First-principles data

The (111) surface of Sr (Im-3m) (13.5 Å film) was studied in PBEsol+D3(BJ), where its calculated band gap equals 0.0 eV. Experiment gives bulk Sr (phase not stated) a band gap of 0 eV (metallic, no gap).

Within DFT-r2SCAN, the (010) surface of SmOF (samarium oxyfluoride) (Pnma) (d_slab = 3.7 Å) is found to have an ionization potential of 5.7 eV.

the La6RhSn2(10-10) surface (P-62m) (d_slab = 22.0 Å) was studied in DFT-PBEsol, where its work function equals 2.7 eV.

Within DFT-PBEsol, an Y atom occupying a La lattice site (Y_La) (site 2 of 2) in La3Co2Ni4 (C2/m) (1 out of 9) is found to have a density of states within about 0.4 eV of the Fermi level of 0.901 states/eV per atom.

The (110) surface of BaZnO2 (barium zincate) (Pna21) (d_slab = 9.6 Å) was studied in r²SCAN+D3(BJ), where its ionization potential equals 2.8 eV.

Neutral Cu on the Al site (Cu_Al) in AgCuAl6 (Fm-3m) (supercell of 32 atoms) was studied in DFT-r2SCAN, where its mean outward shift of the defect site's first shell of neighbours equals -0.047 Å and its largest shift of a host atom equals 0.079 Å.

The (100) surface of Ti6RhNi5 (C2/m) (12.7 Å film) was studied in DFT-PBEsol, where its surface energy equals 2.1 J/m2.

Within DFT-PBEsol, a Sb atom occupying a Ti lattice site (Sb_Ti) (site 3 of 3) in PbTi3O7 (P21/m) (1 out of 12) is found to have a calculated widest gap near the Fermi level of 1.715 eV and a calculated gap between filled and empty levels of 0.000 eV.

Within MACE-MPA-0+D3(BJ) (machine-learned potential), Li2AgAsS4 (I-42m) is found to have a shear modulus (Hill average) of 11.97 GPa, a Young's modulus (Hill average) of 32.45 GPa, an elastic constant C11 of 56.82 GPa, an elastic constant C12 of 39.88 GPa, an elastic constant C13 of 32.41 GPa and an elastic constant C33 of 35.35 GPa.

Within DFT-r2SCAN, a Ni atom occupying a Pt lattice site (Ni_Pt) (next to 8 Al and 2 Cu) in RhPt2CuAl8 (P422) (1 out of 4) is found to have a lattice constant a of 5.915 Å, a lattice constant c of 5.246 Å, a mean distance from the doped site to its 10 nearest neighbours of 2.511 Å and a change in volume per atom of -1.684 %.

Within r²SCAN+rVV10, La2RhNi8Al (Cmmm) is found to have a density of states within about 0.4 eV of the Fermi level of 0.921 states/eV per atom.

Zn substituting for Cu in RbK3Cu2As2 (Pm) (1 in 8) was studied in DFT (LDA) (remark: doubtful), where its net spin moment of the cell equals 0.000 μB and its largest spin moment on one atom equals 0.000 μB.

Within HISS+SOC, Sb6S4Te5 (C2/m) is found to have a calculated band gap of 0.7 eV.

Within MS-B86bl, Ag2CO3 (P21/m) is found to have a calculated widest gap near the Fermi level of 0.628 eV and a calculated gap between filled and empty levels of 0.628 eV. As measured, it has a band gap of 2.5 eV (monoclinic).

Within DFT-PBEsol, LaNi4Si2 (I4/mcm) is found to have a density of states within about 0.4 eV of the Fermi level of 0.638 states/eV per atom, a shear modulus (Hill average) of 41.97 GPa, a Young's modulus (Hill average) of 116.0 GPa, an elastic constant C11 of 251.8 GPa, an elastic constant C12 of 96.54 GPa and an elastic constant C13 of 133.2 GPa.

Within HSE12s, neutral Cu on the Ni site (Cu_Ni) in PdNiCu (I4mm) (supercell of 27 atoms) is found to have a density of states within about 0.4 eV of the Fermi level of 0.251 states/eV per atom, a spin polarisation near the Fermi level of -3.61 % and a largest spin moment on one atom of 1.030 μB.